SCAN run on cubic SnPd2Li (#225) finished: N(E) within ~0.4 eV of E_F = 0.389 states/eV per atom
r2SCAN+D3(BJ)-ATM+SOC run on trigonal W3TaS6Te2 (#156), neutral tellurium on the sulfur site (Te_S) (site 3 of 6), 36-atom supercell finished: N(E) within ~0.4 eV of E_F = 0.215 states/eV per atom
DFT (PBEsol) run on rhombohedral Ta2NbTi2C5 (#160), hafnium substituting for tantalum (Hf_Ta) (site 2 of 2), 16.7% Hf substitution finished: N(E) within ~0.4 eV of E_F = 0.288 states/eV per atom
DFT-LDA run on trigonal Sn6C5Ge (#156) finished: N(E) within ~0.4 eV of E_F = 0.132 states/eV per atom
DFT (PBE) run on trigonal GaCCl (#164), neutral interstitial gallium (Ga_i), 24-atom supercell finished: N(E) within ~0.4 eV of E_F = 0.146 states/eV per atom
DFT (PBEsol) run on trigonal MoWC (#156), neutral vacancy on the molybdenum sublattice (V_Mo), 27-atom supercell finished: N(E) within ~0.4 eV of E_F = 0.460 states/eV per atom
PBE+U run on orthorhombic Ti2LiO4 (#44) finished: N(E) within ~0.4 eV of E_F = 0.203 states/eV per atom
DFT (PBE) run on tetragonal ordered Al0.75In0.25 (#139) finished: N(E) within ~0.4 eV of E_F = 0.407 states/eV per atom
LAK run on hexagonal ordered Ta0.5Nb0.5N (#187) finished: N(E) within ~0.4 eV of E_F = 0.054 states/eV per atom
r2SCAN meta-GGA run on monoclinic Ni2FeCo3P4 (#6) finished: N(E) within ~0.4 eV of E_F = 0.310 states/eV per atom, spin polarisation near the Fermi level = -26.39 %, highest spin moment of any atom = 0.976 μB
DFT (PBEsol) run on AlIn (P4/mmm) finished: N(E) within ~0.4 eV of E_F = 0.438 states/eV per atom
DFT-LDA run on hexagonal TaMoTe4 (#187) (remark: doubtful: the average over energy may be far from the value at the Fermi level itself, and can even change the other way) finished: N(E) within ~0.4 eV of E_F = 0.447 states/eV per atom